AlTe (Fm-3m), +1.5% uniaxial strain along [001], other dimensions held; SCAN; density of states within about 0.2 eV of the Fermi level: 0.424 states/eV per atom; mean Fermi velocity: 10.21 10⁵ m/s; energy relative to the unstrained cell: 1.598 meV/atom; uniaxial stress, positive in tension: 1.494 GPa
Ca2CuZn (R3m); rVV10+SOC; density of states within about 0.2 eV of the Fermi level: 0.671 states/eV per atom
tetragonal Ru2PdSi2 (P4/mbm); LDA; density of states within about 0.2 eV of the Fermi level: 0.573 states/eV per atom
trigonal ordered GeS0.5SeTe0.5 (P3m1); rVV10; density of states within about 0.2 eV of the Fermi level: 0.542 states/eV per atom
tetragonal HfTaNb2N4 (P4mm); HSE06; density of states within about 0.2 eV of the Fermi level: 0.336 states/eV per atom
cubic Pt6MgAl (Fm-3m); mBEEF; density of states within about 0.2 eV of the Fermi level: 0.600 states/eV per atom
tetragonal CdAg (P4/nmm), at the lattice parameters of AuAg; HSE06 (remark: doubtful: the k-mesh, or the interpolation on it, may be too coarse); density of states within about 0.2 eV of the Fermi level: 0.250 states/eV per atom; mean Fermi velocity: 12.27 10⁵ m/s
trigonal Nb4V3Mo2 (P-3m1); r2SCAN+SOC; density of states within about 0.2 eV of the Fermi level: 1.102 states/eV per atom
rhombohedral SrZn3 (R-3m); HSE06; density of states within about 0.2 eV of the Fermi level: 0.362 states/eV per atom; mean Fermi velocity: 7.960 10⁵ m/s
hexagonal ordered CaCuAs0.5Sb0.5 (P-6m2), under biaxial strain of +2.4% in the (10-10) plane; r2SCAN; density of states within about 0.2 eV of the Fermi level: 0.141 states/eV per atom; energy relative to the unstrained cell: 9.295 meV/atom; mean in-plane stress, positive in tension: 2.753 GPa
CaCoF6 (R-3m); PBEsol+SOC; density of states within about 0.2 eV of the Fermi level: 0.650 states/eV per atom; largest spin moment on one atom: 0.725 μB; largest orbital moment on one atom, in size: 0.197 μB
Cu4SSeTe2 (P3m1), +3% biaxial strain in the (10-10) plane, other dimensions held; r2SCAN+rVV10+SOC; density of states within about 0.2 eV of the Fermi level: 0.785 states/eV per atom